Simulation summary

formula; symmetry; system; functional; remark; result
InIrO4; P2/c, no. 13; (001)-oriented surface, film thickness 10.6 Å; LDA (VWN); doubtful: it includes the strain energy of another functional's geometry; E_surf 1.60 J/m2
rock-salt PbSe; Fm-3m; Mo substituting for Pb, 1 in 16; r2SCAN+rVV10; doubtful; substitution energy E_sub 2.30 eV
Zn7Se6Te; Imm2, no. 44; neutral interstitial Cu (Cu(i)), 28-atom cell, μi = μi(pure element); TM; doubtful: it includes the strain energy of another functional's geometry; formation energy 2.32 eV
In4N3As; P3m1, no. 156; (11-20)-oriented surface, film thickness 7.3 Å; r2SCAN+D3(BJ)-ATM; doubtful: it includes the strain energy of another functional's geometry; E_surf 0.86 J/m2
MgSbSe2Br; C2/m, no. 12; (010)-oriented surface, film thickness 7.9 Å; HISS+SOC; -; calculated E_gap 2.67 eV
ScIn2AlO6; C2/m; As substituting for O (3-fold site), 1 in 24; DFT (LDA); doubtful: it includes the strain energy of another functional's geometry; substitution energy E_sub 6.76 eV
Sc2LuYO6; R3, no. 146; neutral vacancy on the Lu sublattice (VLu), 40-atom supercell; DD-PBE0; -; "calculated max. energy gap near EF 4.050 eV; calculated energy gap between occupied and unoccupied states 2.552 eV; net magnetic moment of the simulation cell (spin only) 3 μ_B; max. atomic spin moment ms 0.741 μ_B"
GaZnMg; C2/m, no. 12; (100)-oriented surface, film thickness 11.3 Å; DFT (r2SCAN); -; N(E) within ~0.2 eV of EF 0.294 states/eV per atom
NbTaO5; Pm, no. 6; neutral vacancy on the Ta sublattice (VTa), 28-atom supercell; HSE03; doubtful; calculated max. energy gap near EF 0.953 eV
ZnCuBa2O4; P4/mmm, no. 123; neutral interstitial H (H(i)), 32-atom supercell; EV93; -; N(E) within ~0.4 eV of EF 0.183 states/eV per atom
AlCuTi; Amm2, no. 38; neutral vacancy on the Ti sublattice (VTi) (next to 5 Al, 7 Cu and 4 Ti), 36-atom supercell; r2SCAN+D3(BJ)-ATM; -; "N(E) within ~0.4 eV of EF 0.556 states/eV per atom; electron spin polarization in an energy window around EF -2.65 %; net magnetic moment of the simulation cell (spin only) 12.48 μ_B; max. atomic spin moment ms 1.120 μ_B"
Pt2MoSi2Ge; Pmc2_1, no. 26; (110)-oriented surface, film thickness 9.8 Å; DFT-PBEsol; -; electron work function 4.77 eV
Ga2Pd5Ba; Immm, no. 71; -; DFT-PBEsol; -; "N(E) within ~0.2 eV of EF 0.310 states/eV per atom; polycrystalline shear modulus in the Voigt-Reuss-Hill approximation 42.83 GPa; Hill-averaged Young's modulus 113.6 GPa; ν_VRH 0.327; vL (polycrystal) 4.220 km/s; shear sound speed (polycrystalline) 2.141 km/s"
V2TaN; C2/m, no. 12; (010)-oriented surface, film thickness 4.4 Å; DFT-PBEsol; -; calculated E_gap 0.00 eV
AlMg5Ca6; Immm, no. 71; -; DFT-PBEsol; -; volume per atom 29.1 Å^3/atom
Pd6ScLa; P4/mmm, no. 123; neutral Sc-on-Pd antisite defect (ScPd) (next to 8 Pd and 4 Sc), 32-atom cell, μi = μi(pure element); PET-MAD-S 1.6 (machine-learned potential); -; formation energy -0.47 eV